Simulation summary

r2SCAN+rVV10 run on C14H14BrNO2 (Cc) finished: electron DOS effective mass = 7.6 m_e, N_C (300 K) = 5.2e+20 per cm³, gap to the next-higher conduction band = 0.00 eV, effective mass of a hole (m*_h) = 26 m_e, density-of-states mass m_d* for holes = 16 m_e, N_v at 300 K = 1.6e+21 per cm³
r2SCAN+U+rVV10 run on Fe5Te6O18Cl2 (P1) finished: electron DOS effective mass = 6.2 m_e, N_C (300 K) = 3.8e+20 per cm³, energy distance to the next-lowest conduction band with the same spin orientation = 0.02 eV, separation between E_c↑ and E_c↓ = 0.26 eV, effective mass of a hole (m*_h) = 29 m_e, density-of-states mass m_d* for holes = 8.5 m_e
r2SCAN+U run on NaUO5P (C2/c) finished: electron DOS effective mass = 11 m_e, N_C (300 K) = 9.3e+20 per cm³, energy distance to the next-lowest conduction band with the same spin orientation = 0.03 eV, density-of-states mass m_d* for holes = 26 m_e, N_v at 300 K = 3.3e+21 per cm³, energy separation to the next valence band of the same spin = 0.09 eV
r2SCAN+rVV10 run on Ag3K3As2 (R-3m) finished: electron DOS effective mass = 0.42 m_e, N_C (300 K) = 6.9e+18 per cm³, gap to the next-higher conduction band = 0.95 eV, effective mass of a hole (m*_h) = 0.90 m_e, density-of-states mass m_d* for holes = 1.4 m_e, N_v at 300 K = 4.4e+19 per cm³
r2SCAN+rVV10 run on C17H14CuN3S (P-1) finished: electron DOS effective mass = 7.8 m_e, N_C (300 K) = 5.5e+20 per cm³, gap to the next-higher conduction band = 0.02 eV, effective mass of a hole (m*_h) = 5.4 m_e, density-of-states mass m_d* for holes = 6.1 m_e, N_v at 300 K = 3.8e+20 per cm³
r2SCAN+rVV10 run on vacancy-ordered double perovskite SnRb2Br6 finished: electron DOS effective mass = 0.34 m_e, N_C (300 K) = 4.9e+18 per cm³, gap to the next-higher conduction band = 3.70 eV, effective mass of a hole (m*_h) = 1.5 m_e, density-of-states mass m_d* for holes = 5.9 m_e, N_v at 300 K = 3.6e+20 per cm³
r2SCAN meta-GGA run on BiCaO2Cl (P2_1/m) finished: electron DOS effective mass = 1.8 m_e, N_C (300 K) = 6.1e+19 per cm³, gap to the next-higher conduction band = 0.38 eV, effective mass of a hole (m*_h) = 2.1 m_e, density-of-states mass m_d* for holes = 2.8 m_e, N_v at 300 K = 1.2e+20 per cm³
r2SCAN+rVV10 run on SbN9 (P-1) finished: electron DOS effective mass = 2.4 m_e, N_C (300 K) = 9.2e+19 per cm³, gap to the next-higher conduction band = 0.45 eV, effective mass of a hole (m*_h) = 1.4 m_e, density-of-states mass m_d* for holes = 1.4 m_e, N_v at 300 K = 4.3e+19 per cm³
r2SCAN+rVV10 run on PdS2O5 (Cmcm) finished: electron DOS effective mass = 4.2 m_e, N_C (300 K) = 2.1e+20 per cm³, gap to the next-higher conduction band = 0.96 eV, effective mass of a hole (m*_h) = 1.3 m_e, density-of-states mass m_d* for holes = 6.2 m_e, N_v at 300 K = 3.9e+20 per cm³
r2SCAN+U run on K3UCl7 (Cm) finished: electron DOS effective mass = 17 m_e, N_C (300 K) = 1.8e+21 per cm³, energy distance to the next-lowest conduction band with the same spin orientation = 0.18 eV, separation between E_c↑ and E_c↓ = 1.04 eV, effective mass of a hole (m*_h) = 36 m_e, density-of-states mass m_d* for holes = 11 m_e
r2SCAN meta-GGA run on NpBaCsO4 (I4mm) finished: electron DOS effective mass = 4.0 m_e, N_C (300 K) = 2e+20 per cm³, energy distance to the next-lowest conduction band with the same spin orientation = 0.08 eV, separation between E_c↑ and E_c↓ = 0.40 eV, effective mass of a hole (m*_h) = 3.1 m_e, density-of-states mass m_d* for holes = 2.9 m_e
r2SCAN+rVV10 run on C6H6N4NiS2 (P212121) finished: electron DOS effective mass = 13 m_e, N_C (300 K) = 1.2e+21 per cm³, energy distance to the next-lowest conduction band with the same spin orientation = 0.00 eV, separation between E_c↑ and E_c↓ = 2.06 eV, effective mass of a hole (m*_h) = 10 m_e, density-of-states mass m_d* for holes = 7.2 m_e
r2SCAN+U run on MgMn4O8 (Pc) finished: electron DOS effective mass = 0.72 m_e, N_C (300 K) = 1.5e+19 per cm³, energy distance to the next-lowest conduction band with the same spin orientation = 0.10 eV, separation between E_c↑ and E_c↓ = 0.13 eV, effective mass of a hole (m*_h) = 2.1 m_e, density-of-states mass m_d* for holes = 1.4 m_e
r2SCAN meta-GGA run on TcNa4N3 (Cc) finished: electron DOS effective mass = 8.3 m_e, N_C (300 K) = 6e+20 per cm³, gap to the next-higher conduction band = 0.00 eV, effective mass of a hole (m*_h) = 2.9 m_e, density-of-states mass m_d* for holes = 6.8 m_e, N_v at 300 K = 4.5e+20 per cm³
r2SCAN+U run on NiLiAsO4 (Imma) finished: electron DOS effective mass = 0.43 m_e, N_C (300 K) = 7e+18 per cm³, energy distance to the next-lowest conduction band with the same spin orientation = 0.35 eV, effective mass of a hole (m*_h) = 2.6 m_e, density-of-states mass m_d* for holes = 3.6 m_e, N_v at 300 K = 1.7e+20 per cm³
r2SCAN+rVV10 run on Nb4AlTe8 (R3m) finished: electron DOS effective mass = 1.6 m_e, N_C (300 K) = 5.1e+19 per cm³, energy distance to the next-lowest conduction band with the same spin orientation = 0.23 eV, separation between E_c↑ and E_c↓ = 0.16 eV, effective mass of a hole (m*_h) = 3.6 m_e, density-of-states mass m_d* for holes = 4.5 m_e
r2SCAN meta-GGA run on Al14Sr12O33 (I-4) finished: electron DOS effective mass = 0.52 m_e, N_C (300 K) = 9.4e+18 per cm³, gap to the next-higher conduction band = 1.16 eV, density-of-states mass m_d* for holes = 25 m_e, N_v at 300 K = 3.1e+21 per cm³, energy offset between the first and second valence bands = 0.00 eV
r2SCAN meta-GGA run on TiTl2Te3O12 (C2) finished: electron DOS effective mass = 0.65 m_e, N_C (300 K) = 1.3e+19 per cm³, gap to the next-higher conduction band = 1.62 eV, effective mass of a hole (m*_h) = 3.3 m_e, density-of-states mass m_d* for holes = 9.0 m_e, N_v at 300 K = 6.8e+20 per cm³
r2SCAN meta-GGA run on SnInF7 (P2_1/c) finished: electron DOS effective mass = 0.43 m_e, N_C (300 K) = 7e+18 per cm³, gap to the next-higher conduction band = 1.82 eV, density-of-states mass m_d* for holes = 33 m_e, N_v at 300 K = 4.7e+21 per cm³, energy offset between the first and second valence bands = 0.00 eV
r2SCAN+rVV10 run on La3BSe6 (Cmc2_1) finished: electron DOS effective mass = 1.9 m_e, N_C (300 K) = 6.3e+19 per cm³, gap to the next-higher conduction band = 0.28 eV, effective mass of a hole (m*_h) = 1.1 m_e, density-of-states mass m_d* for holes = 1.6 m_e, N_v at 300 K = 5.1e+19 per cm³
r2SCAN+U+rVV10 run on TlSrMnCl5 (C2/c) finished: electron DOS effective mass = 3.6 m_e, N_C (300 K) = 1.7e+20 per cm³, energy distance to the next-lowest conduction band with the same spin orientation = 0.13 eV, effective mass of a hole (m*_h) = 5.5 m_e, density-of-states mass m_d* for holes = 8.7 m_e, N_v at 300 K = 6.4e+20 per cm³
r2SCAN meta-GGA run on Nd(BF4)3 (P63/m) finished: electron DOS effective mass = 6.3 m_e, N_C (300 K) = 3.9e+20 per cm³, gap to the next-higher conduction band = 0.00 eV, energy offset between the first and second valence bands = 0.00 eV
r2SCAN meta-GGA run on PbPdTi (F-43m) finished: electron DOS effective mass = 2.3 m_e, N_C (300 K) = 8.7e+19 per cm³, gap to the next-higher conduction band = 0.33 eV, effective mass of a hole (m*_h) = 1.2 m_e, density-of-states mass m_d* for holes = 3.4 m_e, N_v at 300 K = 1.6e+20 per cm³
r2SCAN+rVV10 run on C10H20N4O4S (P-1) finished: electron DOS effective mass = 10 m_e, N_C (300 K) = 7.9e+20 per cm³, gap to the next-higher conduction band = 0.03 eV, effective mass of a hole (m*_h) = 8.3 m_e, density-of-states mass m_d* for holes = 6.8 m_e, N_v at 300 K = 4.5e+20 per cm³
r2SCAN meta-GGA run on BiRbO3 (R-3) finished: electron DOS effective mass = 0.51 m_e, N_C (300 K) = 9.1e+18 per cm³, gap to the next-higher conduction band = 2.13 eV, effective mass of a hole (m*_h) = 8.8 m_e, density-of-states mass m_d* for holes = 24 m_e, N_v at 300 K = 2.9e+21 per cm³
r2SCAN meta-GGA run on GaNaS2 (I-42d) finished: electron DOS effective mass = 0.31 m_e, N_C (300 K) = 4.4e+18 per cm³, gap to the next-higher conduction band = 1.03 eV, effective mass of a hole (m*_h) = 0.86 m_e, density-of-states mass m_d* for holes = 0.86 m_e, N_v at 300 K = 2e+19 per cm³
r2SCAN+rVV10 run on C24H34O6 (C2) finished: electron DOS effective mass = 5.7 m_e, N_C (300 K) = 3.4e+20 per cm³, gap to the next-higher conduction band = 0.02 eV, effective mass of a hole (m*_h) = 35 m_e, density-of-states mass m_d* for holes = 17 m_e, N_v at 300 K = 1.8e+21 per cm³
r2SCAN+rVV10 run on SbF5 (I4/m) finished: electron DOS effective mass = 0.82 m_e, N_C (300 K) = 1.9e+19 per cm³, effective mass of a hole (m*_h) = 16 m_e, density-of-states mass m_d* for holes = 26 m_e, N_v at 300 K = 3.4e+21 per cm³, energy offset between the first and second valence bands = 0.22 eV
r2SCAN+U run on GaCoO3 (R-3) finished: electron DOS effective mass = 6.7 m_e, N_C (300 K) = 4.3e+20 per cm³, gap to the next-higher conduction band = 0.27 eV, effective mass of a hole (m*_h) = 2.8 m_e, density-of-states mass m_d* for holes = 8.3 m_e, N_v at 300 K = 6e+20 per cm³
r2SCAN+rVV10 run on K6BrCl5 (C2/m) finished: electron DOS effective mass = 0.43 m_e, N_C (300 K) = 7.2e+18 per cm³, gap to the next-higher conduction band = 1.98 eV, effective mass of a hole (m*_h) = 8.3 m_e, density-of-states mass m_d* for holes = 8.3 m_e, N_v at 300 K = 6e+20 per cm³
r2SCAN+rVV10 run on ThPbK2S4 (P2/m) finished: electron DOS effective mass = 1.3 m_e, N_C (300 K) = 3.9e+19 per cm³, gap to the next-higher conduction band = 0.47 eV, effective mass of a hole (m*_h) = 0.79 m_e, density-of-states mass m_d* for holes = 0.95 m_e, N_v at 300 K = 2.3e+19 per cm³
r2SCAN+rVV10 run on Pd2CoCs2Se4 (Fmmm) finished: electron DOS effective mass = 2.2 m_e, N_C (300 K) = 7.9e+19 per cm³, energy distance to the next-lowest conduction band with the same spin orientation = 0.03 eV, density-of-states mass m_d* for holes = 14 m_e, N_v at 300 K = 1.3e+21 per cm³, energy separation to the next valence band of the same spin = 0.07 eV